Computed values

near-interfacial V_O defect containing 2 added F atoms, a-Al₂O₃ on a-SiO₂, z = 1.7 Å into amorphous SiO₂, with z = 0 at interface 1 by DFT-HSE06 (remark: one site in one model; includes a wider rearrangement of the stack; its depth differs with its charge; not checked against measurements) => energy required to remove 2 F as free atoms, with the charge staying at +2 6.61 eV, passivation energy gain relative to 2 free F atoms (positive = bound), for the Fermi level at E_V in a-Al₂O₃ 6.61 eV